{"compound": "Fe2Co", "space_group": "P-3m1", "method": "r2SCAN", "reflectivity (450 nm) [%]": 52, "reflectivity (550 nm) [%]": 54, "reflectivity (633 nm) [%]": 55, "reflectivity (650 nm) [%]": 55}
{"compound": "La3Ir4Si4", "space_group": "Immm", "method": "r2SCAN", "reflectivity (450 nm) [%]": 44, "reflectivity (550 nm) [%]": 45, "reflectivity (633 nm) [%]": 48, "reflectivity (650 nm) [%]": 48}
{"compound": "MgPd6Zn5", "space_group": "Cmmm", "method": "r2SCAN", "reflectivity (450 nm) [%]": 48, "reflectivity (550 nm) [%]": 57, "reflectivity (633 nm) [%]": 63, "reflectivity (650 nm) [%]": 65}
{"compound": "CaMgAg4Al2", "space_group": "R-3m", "method": "r2SCAN", "reflectivity (450 nm) [%]": 52, "reflectivity (550 nm) [%]": 68, "reflectivity (633 nm) [%]": 76, "reflectivity (650 nm) [%]": 77}
{"compound": "Co2GeP", "space_group": "P21/c", "method": "r2SCAN", "reflectivity (450 nm) [%]": 43, "reflectivity (550 nm) [%]": 49, "reflectivity (633 nm) [%]": 54, "reflectivity (650 nm) [%]": 55}
{"compound": "SrMgAgSn2", "space_group": "I-4m2", "method": "r2SCAN", "reflectivity (450 nm) [%]": 45, "reflectivity (550 nm) [%]": 48, "reflectivity (633 nm) [%]": 44, "reflectivity (650 nm) [%]": 43}
{"compound": "Ca2Rh3Ir", "space_group": "P63/mmc", "method": "r2SCAN", "reflectivity (450 nm) [%]": 55, "reflectivity (550 nm) [%]": 58, "reflectivity (633 nm) [%]": 61, "reflectivity (650 nm) [%]": 62}
{"compound": "BaBe13", "space_group": "Fm-3c", "method": "r2SCAN", "reflectivity (450 nm) [%]": 45, "reflectivity (550 nm) [%]": 44, "reflectivity (633 nm) [%]": 50, "reflectivity (650 nm) [%]": 50}
{"compound": "La3AgAl3Ge2", "space_group": "P-62m", "method": "r2SCAN", "reflectivity (450 nm) [%]": 55, "reflectivity (550 nm) [%]": 59, "reflectivity (633 nm) [%]": 56, "reflectivity (650 nm) [%]": 57}
{"compound": "Ca2CuZn3Al4", "space_group": "P-4m2", "method": "r2SCAN", "reflectivity (450 nm) [%]": 55, "reflectivity (550 nm) [%]": 54, "reflectivity (633 nm) [%]": 51, "reflectivity (650 nm) [%]": 53}
{"compound": "TaNbVRh", "space_group": "P4mm", "method": "r2SCAN", "reflectivity (450 nm) [%]": 53, "reflectivity (550 nm) [%]": 63, "reflectivity (633 nm) [%]": 64, "reflectivity (650 nm) [%]": 64}
{"compound": "YPt2ZnGa2", "space_group": "P-3m1", "method": "r2SCAN", "reflectivity (450 nm) [%]": 41, "reflectivity (550 nm) [%]": 54, "reflectivity (633 nm) [%]": 67, "reflectivity (650 nm) [%]": 69}